{"compound": "Al substituting for Ru at the Σ3 (112)[1-10] symmetric tilt grain boundary in CsCl-type RuAl", "system": "1.15 solute atoms per nm²", "method": "PBEsol", "remark": "not checked against measurements", "E_seg (best site, relative to the matching site in bulk RuAl, negative if bound) [eV]": -0.69}